Simulation summary

With optB88-vdW, we obtain for Ti2Ir13Rh (Cm, No. 8) (close dopant pair) (remark: doubtful: it includes the strain energy of another functional's geometry) an interaction energy of the pair (negative for attraction) of 0.011 eV.
Calculations on a neutral vacant thallium site (Va_Tl) (site 1 of 2) in ScTl2BiS4 (P2/m, No. 10) (supercell of 32 atoms) with optB88-vdW yield a theoretical widest gap near the Fermi level of 0.798 eV and a theoretical gap between filled and empty levels of 0.000 eV.
Calculations on the (110) surface of MgLaSi2 (I41/amd, No. 141) (slab thickness = 6.0 Å) with HSE06 yield a work function of 3.46 eV.
Calculations on Cu3Al2InSe6 (C2, No. 5) with r2SCAN+D3(BJ) yield a hole mass (harmonic mean over directions) of 0.475 m_e, a shear modulus (Hill average) of 18.14 GPa, a Young's modulus (Hill average) of 45.53 GPa, a highest zone-centre vibration of the computed cell of 373.4 cm⁻¹, an energy of mixing from CuAlSe2 and CuInSe2 in the P-4m2 structure of -8.516 meV/atom and a Poisson's ratio (Hill average) of 0.255.
Calculations on gallium incorporated on the arsenic sublattice (Ga_As) in Ag3AsS4 (Pmn21, No. 31) (substituted fraction x = 1/4) with r2SCAN+D3(BJ) yield a substitution energy of -0.45 eV.
With optB88-vdW, we obtain for a neutral vacant gold site (Va_Au) (next to 1 Au, 5 Hf and 4 Rh) in Hf2RhAu3 (P4mm, No. 99) (pure-element reservoirs, 24-atom supercell) (remark: doubtful: it includes the strain energy of another functional's geometry) a defect formation energy of 1.81 eV.
With r²SCAN, we obtain for a (010) surface slab of CrIrNi (about 8 Å thick, orientation given in the ordered crystal's axes, with vanadium in place of the outermost chromium) a density of states within about 0.2 eV of the Fermi level of 0.938 states/eV per atom.
With PBEsol, we obtain for the (11-20) surface of Pb3CdSnS5 (R3m, No. 160) (slab thickness = 4.1 Å) an ionization potential of 5.01 eV.
Calculations on manganese incorporated on the magnesium sublattice (Mn_Mg) in MgSn2 (R32, No. 155) (substituted fraction x = 1/8) with PBEsol yield a spin polarisation near the Fermi level of -3.64 %, a net spin moment of the cell of 3.494 μB and a largest spin moment on one atom of 3.680 μB.
Calculations on P substituting for N (site 3 of 8) in GaAl3B4N8 (Cm) (1 in 16) with vdW-DF (remark: doubtful: it includes the strain energy of another functional's geometry) yield a substitution energy of 7.07 eV.
With PBEsol, we obtain for Sr substituting for Ba in BaMg2 (P63/mmc) (1 in 12) a substitution energy of 0.02 eV.
With r²SCAN, we obtain for the (010) surface of GaAl3N2P2 (Cm, No. 8) (slab thickness = 3.5 Å) an ionization potential of 5.87 eV.
With r²SCAN, we obtain for Ga6AlAs7 (Imm2, No. 44) a lattice constant a of 4.009 Å, a lattice constant b of 28.06 Å and a lattice constant c of 5.668 Å.
With r2SCAN+SOC, we obtain for a neutral vacant tellurium site (Va_Te) (site 3 of 6) in TiMo3Se2Te6 (P3m1, No. 156) (pure-element reservoirs, 36-atom supercell) (remark: doubtful: it includes the strain energy of another functional's geometry) a defect formation energy of 2.60 eV.
With TM, we obtain for a neutral vacant zirconium site (Va_Zr) (next to 3 Mg, 12 Ni and 1 Zr) in MgZr3Ni8 (Cm, No. 8) (pure-element reservoirs, 36-atom supercell) (remark: doubtful: it includes the strain energy of another functional's geometry) a defect formation energy of 2.52 eV.
With HSE06, we obtain for oxygen incorporated on the nitrogen sublattice (O_N) (next to 4 B) in AlBN2 (C222, No. 21) (+3% biaxial strain in the (110) plane (cubic {100}), 1 in 16 substituted) (remark: doubtful) a net spin moment of the cell of 0.000 μB and a largest spin moment on one atom of 0.000 μB.
With r²SCAN, we obtain for a neutral Ta vacancy in HfTaFe4 (F-43m) (24-atom cell, from the pure elements) a defect formation energy of 2.99 eV.
With LDA, we obtain for the (111) surface of Co3Ni (Pm-3m) (10.0 Å film) (remark: doubtful: it includes the strain energy of another functional's geometry) a surface energy of 3.04 J/m².
Calculations on a neutral vacant silver site (Va_Ag) (next to 9 Ag and 3 Se) in Ag5Se (P-62m, No. 189) (supercell of 36 atoms, under silver-rich conditions) with HSE06 (remark: doubtful: it includes the strain energy of another functional's geometry) yield a defect formation energy of 0.08 eV.
With HSE06, we obtain for the (001) surface of CaMg4Au2 (P42/mnm, No. 136) (slab thickness = 4.4 Å) (remark: doubtful: it includes the strain energy of another functional's geometry) a surface energy of 0.85 J/m².
With MS1, we obtain for a (100) film of HfTi2Al2 (about 7 Å thick (on the ordered crystal's own axes)) a work function of 3.90 eV.
Calculations on a neutral vacant iodine site (Va_I) in ZrVI6 (P-31m, No. 162) (pure-element reservoirs, 24-atom supercell) with r²SCAN (remark: not the ground state; doubtful: it includes the strain energy of another functional's geometry) yield a defect formation energy of 2.38 eV.
With PBEsol, we obtain for Ti5WZn2 (I4/mmm) a lowest optical phonon at the zone centre (negative if imaginary) of 79.40 cm⁻¹.
Calculations on a neutral aluminum-on-strontium antisite (Al_Sr) in SrAlSiN3 (P21, No. 4) (supercell of 48 atoms) with PBEsol yield a net spin moment of the cell of 1 μB and a largest spin moment on one atom of 0.131 μB.
Calculations on the (311) surface of fluorite-type PtAl2 (Fm-3m) (10.7 Å film) with r2SCAN+SOC (remark: doubtful) yield a density of states within about 0.2 eV of the Fermi level of 0.467 states/eV per atom.
With r²SCAN, we obtain for the (10-11) surface of Ir3Co2 (R-3m, No. 166) (slab thickness = 9.2 Å) a work function of 4.94 eV.
Calculations on chlorine incorporated on the sulfur sublattice (Cl_S) (next to 4 Cd) in CdHgS2 (P3m1, No. 156) (substituted fraction x = 1/16) with PBEsol yield a substitution energy of 0.18 eV.
Calculations on the (100) surface of MgAg2GeTe4 (I-42m, No. 121) (slab thickness = 12.7 Å) with HSE06 yield a surface energy of 0.39 J/m².
Calculations on selenium incorporated on the sulfur sublattice (Se_S) (3-fold site) in SnGe4S2Te3 (Cm, No. 8) (substituted fraction x = 1/6) with SevenNet-l3i5 (machine-learned potential) yield a substitution energy of -0.05 eV.
Calculations on a neutral zinc-on-cadmium antisite (Zn_Cd) in CdZn3Te4 (P-4m2, No. 115) (pure-element reservoirs, 32-atom supercell) with PET-OMat-S+D3(BJ) (machine-learned potential) yield a defect formation energy of -0.08 eV.
Calculations on Ce6Ge3Br4Cl2 (C2/m, No. 12) with rev-vdW-DF2 (remark: doubtful: the average over energy may be far from the value at the Fermi level itself, and can even change the other way) yield a density of states within about 0.4 eV of the Fermi level of 2.901 states/eV per atom.
With BLYP, we obtain for SrCaY4O8 (F-43m, No. 216) a mean electron mass of 0.44 electron masses.